Within optPBE-vdW, substitutional Nb on the Ti site in B2 TiRu (1 in 16) is found to have a density of states within about 0.4 eV of the Fermi level of 0.394 states/eV per atom. Within OFR2, BaGa₂Ge₂ [Cmcm, #63] is found to have a density of states within about 0.4 eV of the Fermi level of 0.167 states/eV per atom. Within DFT-HSE06, CaPtGe [P31m, #157] is found to have a density of states within about 0.4 eV of the Fermi level of 0.340 states/eV per atom. Within r²SCAN+rVV10, substitutional Ga on the Zr site in Co₂ZrSi₂ [I4/mmm, #139] (1 in 5) is found to have a density of states within about 0.4 eV of the Fermi level of 0.488 states/eV per atom. Hf substituting for Sc (14-fold site) in Sc3Rh4Zn [R-3m] (1 in 12) was studied in DFT (LDA), where its density of states within about 0.4 eV of the Fermi level equals 0.309 states/eV per atom. Within r²SCAN+SOC, substitutional Hg on the Ga site (12-fold site) in Y₇Ga₃N₂ [P2/m, #10] (1 in 6) is found to have a density of states within about 0.4 eV of the Fermi level of 0.412 states/eV per atom. Substitutional N on the As site in NaCl-type indium(III) arsenide (1 in 16) was studied in DFT-HSE06, where its density of states within about 0.4 eV of the Fermi level equals 0.357 states/eV per atom. La₂Cu₃Ge [Fmmm, #69] was studied in rev-vdW-DF2, where its density of states within about 0.4 eV of the Fermi level equals 0.688 states/eV per atom. Within r²SCAN+rVV10, substitutional Na on the Ti site in D019 Ti₃In (8.33% Na) is found to have a density of states within about 0.4 eV of the Fermi level of 1.143 states/eV per atom. A neutral Te monovacancy (site 1 of 3) in Ti₅Te₈ [C2/m, #12] (26-atom cell) was studied in HSE12s, where its density of states within about 0.4 eV of the Fermi level equals 0.398 states/eV per atom. Within OFR2, substitutional Mg on the Ca site in ordered Sr₀.₅Ca₀.₅Si₂ [I4̄m2, #119] (1 in 5) is found to have a density of states within about 0.4 eV of the Fermi level of 0.300 states/eV per atom. Within DFT-r2SCAN, substitutional Si on the C site (next to 6 Zr) in ordered Hf₀.₅Zr₁.₅C [P3̄m1, #164] (1 in 12) (remark: doubtful: the average over energy may be far from the value at the Fermi level itself, and can even change the other way) is found to have a density of states within about 0.4 eV of the Fermi level of 0.724 states/eV per atom. InB₄P₅ [Imm2, #44] was studied in GFN1-xTB (tight binding), where its density of states within about 0.4 eV of the Fermi level equals 0.018 states/eV per atom. Within r²SCAN+SOC, a neutral Si self-interstitial in La₂Ru₅Si₄ [Fmmm, #69] (33-atom cell) (remark: doubtful: the average over energy may be far from the value at the Fermi level itself, and can even change the other way) is found to have a density of states within about 0.4 eV of the Fermi level of 0.320 states/eV per atom. Within DFT-r2SCAN, a neutral La monovacancy in LaMn₂Al₂C [P4/mmm, #123] (24-atom cell) is found to have a density of states within about 0.4 eV of the Fermi level of 0.559 states/eV per atom and a spin polarisation near the Fermi level of 18.29 %. Within DFT-PBEsol, TaRuRhGa [I4̄m2, #119] is found to have a density of states within about 0.4 eV of the Fermi level of 0.326 states/eV per atom. A neutral La-on-Mg antisite in MgLaPd [P-62m] (27-atom cell) was studied in DFT-PBEsol, where its density of states within about 0.4 eV of the Fermi level equals 0.762 states/eV per atom. Substitutional B on the C site in Si₁₁C [P3m1, #156] (1 in 4) was studied in DFT (LDA), where its density of states within about 0.4 eV of the Fermi level equals 0.086 states/eV per atom. Within DFT-r2SCAN, Fe₂Pt₂PdNi₃ [P4mm, #99] is found to have a density of states within about 0.4 eV of the Fermi level of 0.668 states/eV per atom, a spin polarisation near the Fermi level of -53.94 % and a largest spin moment on one atom of 3.456 μB. Neutral O in an interstitial position in Au₃Ag₃Al₂ [P6̄2m, #189] (24-atom cell) was studied in DFT-HSE06, where its density of states within about 0.4 eV of the Fermi level equals 0.163 states/eV per atom. Substitutional Zn on the Mo site in Mo₂Ga₂C [P6₃/mmc, #194] (1 in 16) was studied in r²SCAN+D3(BJ)-ATM, where its density of states within about 0.4 eV of the Fermi level equals 0.352 states/eV per atom. Within DFT-HSE06, substitutional Fe on the Ni site in YNi₄In [F4̄3m, #216] (1 in 16) is found to have a density of states within about 0.4 eV of the Fermi level of 0.400 states/eV per atom, a spin polarisation near the Fermi level of -2.03 % and a largest spin moment on one atom of 3.326 μB. A neutral Al monovacancy (site 4 of 4) in NbMoAg₂Al₄ [Pmm2, #25] (32-atom cell) was studied in r²SCAN+SOC, where its density of states within about 0.4 eV of the Fermi level equals 0.684 states/eV per atom. Ti₃Zn₂O [P4₁32, #213] was studied in DFT-HSE06, where its density of states within about 0.4 eV of the Fermi level equals 0.651 states/eV per atom.